Calculated properties

the reaction Rh(C2H4)(Cp)* → Rh(Cp)* + C2H4* on Al/Rh-terminated RhAl(110) by rev-vdW-DF2 (remark: this method missed its lab check; no saddle, as the path falls straight to the products) => maximum energy along the proposed reaction path, relative to the adsorbed reactant 0.61 eV
monoclinic HfO2 (P21/c), interstitial Co, charge +1, spin 1, about Ci symmetry, nucleus: Hf with 7 O at 2.04 to 2.24 Å, 3.79 Å from the atom with the most spin, mean of 2 alike by DD-PBE0 on HSE06 geometries (remark: hardly checked against measurements for such a metal; the isotropic part lacks core polarization) => isotropic hyperfine coupling constant of ¹⁷⁷Hf 0.49 MHz, ¹⁷⁷Hf anisotropic hyperfine parameter b (A∥ = a + 2b) 0.16 MHz
substitutional indium impurity on a host site 0.7 Å below the stepped (211) face of rhodium by rev-vdW-DF2 => vertical offset of In above the highest atoms of the clean substrate -0.19 Å, off-site displacement of In 0.56 Å, distance from the indium atom to its nearest rhodium neighbor 2.74 Å, Bader charge on In 0.60 e, maximum displacement of the host atoms 0.05 Å
Zn in fcc Cu at the Σ = 11 symmetric tilt boundary, GB plane (113), rotation axis [1-10], solute coverage of one atom per 0.85 nm² by RPBE (remark: only its sign in r2SCAN was checked against measurements) => free-surface minus interface segregation energy per solute atom (Rice-Wang, negative = embrittling), with the most stable site on either fracture surface -0.20 eV
fluorine interstitial defect in amorphous In-Ga-Zn oxide of metal composition In:Ga:Zn = 1:2:1, EF = E_CBM, μ = ½E(F2) by DD-PBE0 (remark: a learned potential made the glass; not checked against measurements) => site-to-site variation (standard deviation) of ΔHf for the defect with charge -1 0.20 eV
e + Rh(OH) → Rh+ + OH- + e (ion-pair production, gas phase) by CCSD(T)//ωB97X-D3(BJ) (remark: not checked against measurements; an atom's spin-orbit lowering may be too small) => thermodynamic energy threshold E_thr at 0 K 8.68 eV
diffusion of the pair of substitutional S and a vacancy on Al sites along the Σ3 (111)[1-10] symmetric tilt grain boundary in CsCl-type IrAl by r²SCAN (remark: not checked against measurements) => migration energy barrier in the [1-10] direction 1.20 eV, migration energy barrier in the [11-2] direction 1.20 eV, lowest activation energy for migration along the boundary minus that in the bulk -0.90 eV, migration barrier in the easiest direction minus the bulk's, plus the segregation energy -0.96 eV
ferroelectric t-PbTiO3(001) (P4mm) between (001)-oriented vanadium plates with no voltage across them, 16 cation planes thick, ending in TiO2 below and PbO above, bcc V strained to fit the film, abrupt single-domain model, polarized away from the top interface, planes counted from the interface that the polarization points away from by r²SCAN+rVV10 (remark: not checked against measurements; the electrode is strained by up to 7.9%) => mean net Bader charge on the cations of cation layer 7 1.43 e, mean net Bader charge on the cations of cation layer 8 2.28 e, mean net Bader charge on the cations of cation layer 9 1.43 e, mean net Bader charge on the cations of cation layer 10 2.28 e, mean net Bader charge on the cations of cation layer 11 1.43 e, mean net Bader charge on the cations of cation layer 12 2.28 e
SiO2/Si(001) interface (model 3), Si dangling bond (backed by three Si, a model of the Pb1 centre) with added H near the interface, in the silicon, 1.1 Å away from interface 1 by HISS (remark: one site in one model; a lower structure may be missing; the same calculation in HSE06 missed its lab check) => binding energy of H relative to a free H atom (positive if bound), charge state 0 before and after binding 3.38 eV, energy gained on binding a free hydrogen atom when the Fermi level lies at the valence band maximum of silicon 3.16 eV, binding energy relative to an isolated H atom with the Fermi level at Si midgap (positive = bound) 3.38 eV, H binding energy with respect to the isolated atom, Fermi energy at the conduction-band edge of Si (positive if binding is favourable) 3.38 eV
methylated a-SiO2 slab modeling SiOCH, bearing 2.8 Si-CH3 groups and 1.4 OH groups per nm², reaction OH* + PhCOOH → C7H5O2* + H2O (PhCOOH = benzoic acid), in-plane cell area 1.45 nm², pressure of the gas 10 Pa by transition-state theory on r²SCAN+rVV10 (remark: this method missed its lab check on sticking probabilities; one patch of a glass that a learned potential made; the slab may have a lower form) => kB T² d ln k/dT for the reaction from the adsorbed state at 250 °C 1.02 eV, log10 A (s⁻¹), reaction from the adsorbed state, 250 °C 12.4, log10 of the rate constant from the adsorbed state in s⁻¹ at 250 °C 2.5, log10 of the back-reaction rate constant in s⁻¹ at 250 °C 4.5, log10 of the fraction of impinging molecules that react at 250 °C -7.8
a free-standing (010) film of 6 cation layers cut from non-polar orthorhombic (Pbcn) Hf0.5Zr0.5O2, indexed on a 4.9 × 5.7 × 5.2 Å cell, Hf and Zr in alternate planes, with 1 H2O taken up on each face per 26 Å² cell by one-shot HSE06 on r²SCAN+rVV10 orbitals and geometries (remark: not checked against measurements; it may have no barrier to the lower form; sensitive to the arrangement of H; only metastable; the k-mesh can miss a band edge) => ionization potential (IP) at the face with the higher vacuum level 8.32 eV, surface ionization potential on the side where the vacuum level lies lower 7.92 eV, depth of the conduction band minimum below the higher of the two surface vacuum levels 2.33 eV, electron affinity of the surface with the lower vacuum level 1.94 eV, theoretical bandgap energy (counting any surface states) 6.0 eV
bond-breaking step that turns adsorbed SiH2F2 into adsorbed SiHF2 plus hydrogen adatom on Co/Si-terminated CoSi(100) by RPBE//rev-vdW-DF2 (remark: not checked against measurements) => reaction energy with each species adsorbed separately -0.04 eV
Ge-H scission by F⁻(aq) (SiGe model cluster: GeH(SiH3)2-H), direct mechanism with no adduct intermediate, 3 additional explicit waters, etchant concentration 1 mol/L by LC-ωPBE-D3(BJ)/SMD//B3LYP-D4 (remark: this method missed its lab check) => G_rel of the reactant complex (RC) at 25 °C, with the infinitely separated reactants set to zero 36.8 kJ/mol, activation free energy ΔG‡ for Ge–H scission with Ge–O bond formation and H transfer at 25 °C (referenced to infinitely separated reactants) 193.7 kJ/mol, product-complex free energy at 25 °C, referenced to the free reactants 63.6 kJ/mol
the first transition state in the aqueous cleavage of the Ge-O bond of Ge(OH)3-OSiH3 (a cluster model of SiGe's oxide) by HF, 3 further explicit waters, etchant at 1 mol/L, associative path; at this point: Ge-F forms and 2 H transfers by ωB97M-V/SMD//B3LYP-D4 => WBI of the Ge–O bond to the leaving group 0.71, central Ge atomic charge (IAO) 1.77 e, IAO-derived partial atomic charge on the O being displaced -0.99 e, Wiberg bond index of the forming Ge–F bond 0.14
low-k organosilicate glass (SiCOH) with a 2:3 CH3:Si ratio (Si27C18O45H54 supercell), reaction Si-CH3 + H2S → Si-SH + CH4 of one molecule with one Si-CH3 bond, at a typical Si–C linkage of 1.83 Å, target Si bonded to 3 O and 1 C, leaving C to 3 H and 1 Si, with Si–C–X angles of 109°, 110° and 113° by PBE0-D3(BJ) on r²SCAN+rVV10 geometries (remark: the glass is a bond-switching model) => theoretical zone-center band gap of the bare supercell before adding the molecule 7.88 eV, theoretical Γ-point electronic gap of the cell in the initial state (molecule in place, not yet reacted) 6.51 eV, theoretical electronic gap of the cell at k = 0 in the transition state (TS) 6.06 eV, theoretical Eg(Γ) of the product cell 7.01 eV
gaseous SiF3O, name: trifluorosiloxy radical by CCSD(T)//ωB97X-D3(BJ) (remark: not checked against measurements) => vertical IE 13.77 eV, VEA 3.73 eV, EA (adiabatic) 4.47 eV, negative-ion vertical detachment energy 5.25 eV
amorphous TiO2 surface with an OH density of 4.1 nm⁻², reaction O-[C5H13O2Si]* + Hf(NMe2)4 → O-Hf(NMe2)3* + [C5H13O2Si]NMe2 (Hf(NMe2)4 = tetrakis(dimethylamido)hafnium) at a full inhibitor layer of trimethoxy(propyl)silane (bound by Si(nPr)(OMe)3 + H* → SiC5H13O2* + CH4O; 2.0 per nm²), 1.46 nm² supercell by rev-vdW-DF2//r²SCAN+rVV10 (remark: not checked against measurements; one patch of a glass that a learned potential made; the separated products may be too high) => reaction energy from the separated reactants to the separated products -0.35 eV
N on Se's site beside N on Se's site in the same plane in free-standing monolayer 2H-WSe2 by HSE (remark: not checked against measurements) => neutral defect formation energy referenced to N2 gas and solid Se 2.97 eV
the gas-phase dissociative ionization e⁻ + WO(OH) → WO + OH⁺ + 2 e⁻ by CCSD(T)//ωB97X-D3(BJ) (remark: not checked against measurements; a ground state's spin is unsure) => thermodynamic energy threshold E_thr at 0 K 17.66 eV
bixbyite In2O3 (Ia-3), Sr on In's site, S6-symmetric In site, charge -1, no free-carrier scattering, 1e20 defects/cm³ by r²SCAN + T-matrix and Boltzmann transport (remark: this method missed its lab check on dopants that give free carriers) => average inverse relaxation time for phonon-defect scattering at 0.5 THz (mass term only) 0.00088 ns⁻¹, average inverse relaxation time for phonon-defect scattering at 1 THz (mass term only) 0.014 ns⁻¹, average inverse relaxation time for phonon-defect scattering at 1.5 THz (mass term only) 0.074 ns⁻¹, average inverse relaxation time for phonon-defect scattering at 2 THz (mass term only) 0.27 ns⁻¹, average inverse relaxation time for phonon-defect scattering at 3 THz (mass term only) 3.6 ns⁻¹, average inverse relaxation time for phonon-defect scattering at 4 THz (mass term only) 6.3 ns⁻¹
monoclinic (P21/c) Hf0.5Zr0.5O2 with Mg on 6.25% of the cation sites and compensating vacancies on 3.12% of the O sites, clamped to the polar phase's (111) plane at 0% biaxial strain, in its own lowest orientation, one quasi-random Hf15Zr15Mg2O62 cell by r²SCAN+rVV10 (remark: the monoclinic phase is strongly distorted) => average Born effective charge of Mg 2.26 e, average Born effective charge of Hf 5.15 e, average Born effective charge of Zr 5.25 e, average Born effective charge of O -2.59 e
tetragonal GeSi3 (P-4m2), substitutional Y on the Ge site, atomically ordered alloy by r²SCAN with HSE06 band edges (remark: a further charge may be stable; this method missed its lab check) => most positive stable charge state 0.00 e, lowest stable defect charge state -1 e
Si–O bond scission in aqueous Si(OH)2F-OSiH3, a molecular model of SiO2, by H2O with the aid of H3PO4, 3 extra explicit H2O, [etchant] = 1 M, associative pathway by DLPNO-CCSD(T)/CBS//B3LYP-D4 plus ωB97M-V/SMD solvation (remark: this method missed its lab check; a structure keeps a stray imaginary mode) => ΔG(INT3, adduct) vs. separated reactants at 25 °C 55.8 kJ/mol
InGaZnO4 in a low-density amorphous state at 4.75 g/cm³, In atom (bonded to 5 O; 3.74 Å from the defect) at an O vacancy holding one H (charge -1; as H on metal; the missing O was bonded to 2 In and 1 Ga; nearest metals Ga at 1.9 Å, In at 2.0 Å, In at 3.1 Å, Zn at 3.1 Å and In at 3.8 Å) by r²SCAN (remark: not checked against measurements; a learned potential made the glass; it may ionize in a larger cell; metals trap two of the electrons, and in HSE06 such forms are almost never as stable as charge +1; without the cell's charged background, about 0.2 eV higher per unit of positive charge; with the core hole its sign may differ) => initial-state contribution to the In 1s binding energy shift from the average over In atoms in the defect-free film 0.02 eV, initial-state chemical shift of the In 1s XPS binding energy from the same atom's defect-free value 0.18 eV
gas-phase ion-pair formation e⁻ + GaMe(tBu) → Ga(tBu)⁺ + CH3⁻ + e⁻ by CCSD(T)//ωB97X-D3(BJ) (remark: not checked against measurements) => thermodynamic energy threshold E_thr at 0 K 8.32 eV
gas-phase dissociative electron attachment e⁻ + SiHMe2Cl → SiHMe2 + Cl⁻ by ωB97M-V//ωB97X-D3(BJ) (remark: not checked against measurements) => thermodynamic energy threshold E_thr at 0 K 1.44 eV
reaction Al(dmap)* → Al* + dmap* on Al/Ni-terminated NiAl(110), dmap: 1-dimethylamino-2-propoxide by r²SCAN+rVV10//rev-vdW-DF2 (remark: this method puts whole depositions too far uphill) => reaction energy with each species adsorbed separately 1.42 eV
otherwise H-covered Si(111), band of the antisymmetric Ge-H stretch of GeH3 bonded to Si (2 modes per cell) at the reacting site after the step GeH4(g) → GeH3* + H* (at two neighbouring top atoms (bare Si and bare Si)), 1.2 nm² cell by GGA-PBEsol (remark: the product may have lower forms) => mean bond distance of the stretching bonds 1.536 Å
H2O adsorbed at a fluorinated α-Al2O3(1-102) surface carrying 8.2 singly coordinated and 8.2 bridging F atoms per nm², 0.82 intact molecules per nm² by HSE06-D3//r²SCAN+rVV10 (remark: not checked against measurements; the surface is metastable, as it has a lower form; a bond of the surface opens) => energy of adsorption, negative when adsorption is favorable -1.82 eV
an O vacancy near the interface of GeO2 on Ge(001), 4.9 Å into the amorphous GeO2 from interface 2, at a site bonded to 2 Ge by HSE (remark: one site in one model; this method missed its lab check) => disproportionation energy U_eff for 2 D^q → D^(q+1) + D^(q−1), q = -1 -0.90 eV
cyclo-CH2CH2CH2CH2CH2 adsorption structure on Ni(111) by detailed balance with unit sticking on r²SCAN+rVV10//rev-vdW-DF2 (remark: the same calculation in rev-vdW-DF2 missed its lab check on binding energies) => desorption rate constant at 200 °C, log10(k/s⁻¹) 9.1, desorption rate constant at 300 °C, log10(k/s⁻¹) 10.2, desorption rate constant at 400 °C, log10(k/s⁻¹) 11.0
the gas-phase dissociation SnMe3(OMe)⁺ → SnMe2(OMe) + CH3⁺ by ωB97M-V//ωB97X-D3(BJ) (remark: not checked against measurements) => dissociation energy at 0 K 4.12 eV